Formula	Symmetry	System	Theory	Remark	Conduction band minimum below the vacuum level [eV]
CaCrO4	I41/amd	(100) surface, ending in O over CaCrO2, from the bulk band edges	HSE06	-	4.9
beta-CaP₂O₆(0 1 1) surface	-	outermost layer O, subsurface O (out of CaO), Ca, Ca (out of CaO), PO₃, 2 O, P and 3 O, from the bulk band edges	r2SCAN	-	1.6
rhombohedral Cs₃Y₂Br₉(112̄0) surface	R3̄c	outermost layer 2 Br, subsurface 2 Cs, from the bulk band edges	HSE06	-	1.6
orthorhombic KBi₂CuS₄(1 0 0) surface	Cmc2₁	outermost layer KBi₂CuS₄, subsurface KBi₂CuS₄, from the bulk band edges	HSE06	-	3.6
Zn3GaAlSe6	R3	(11-20) surface, ending in GaAlSe3 over Zn2Se3, from the bulk band edges	HSE06	-	4.2
La11Mn3C18	R-3	(0001) surface, ending in La over La9Mn3C18, from the bulk band edges	HSE06	-	2.5
tetragonal ordered Ga₀.₅Al₀.₅Sb(1 1 0) surface	I4̄2d	outermost layer GaAlSb₂, subsurface GaAlSb₂, from the bulk band edges	HSE06	-	3.6
Sr(NO2)2·H2O	P21	(100) surface, ending in 2 O (out of O2H) over 2 N (out of N2O), O (out of N2O), N, H (out of O2H) and 2 O, from the bulk band edges	r2SCAN	-	4.7
orthorhombic LaAlO₃(0 0 1) surface	Imma	outermost layer half a plane of O, subsurface O, from the bulk band edges	HSE06	-	2.4
rhombohedral HfSe₂(0001) surface	R3̄m	outermost layer Se, subsurface Hf, from the bulk band edges	HSE06	-	5.0
monoclinic Dy₄B₄O₁₁F₂(2 0 1̄) surface	C2/c	outermost layer BO (out of BOF), subsurface F (out of BOF), O, O, O, B, DyO, Dy₂O, DyO, B, O, O, O, BOF, BOF and O, from the bulk band edges	r2SCAN	4f levels left out	1.0
cubic Nd₃Au₃Bi₄(1 1 0) surface	I4̄3d	outermost layer NdAu, subsurface Bi, from the bulk band edges	r2SCAN+rVV10	4f levels left out	3.7
Ag3FeV2O8	C2/c	(001) surface, ending in half a plane of Ag over O, from the bulk band edges	r2SCAN+U	-	4.0
triclinic C₈H₁₈Cu₃N₁₂O₆S₂(0 0 1) surface	P1̄	outermost layer H, subsurface H, H, C and N, from the bulk band edges	r2SCAN+rVV10	-	4.2
alluaudite-like Na₃In₂(PO₄)₃(1 0 0) surface	-	outermost layer O, subsurface 2 O, from the bulk band edges	HSE06	-	3.5
monoclinic Mn₃(AsO₄)₂(1 0 4̄) surface	P2₁/c	outermost layer half a plane of O, subsurface half a plane of O and O, from the bulk band edges	HSE06	-	4.2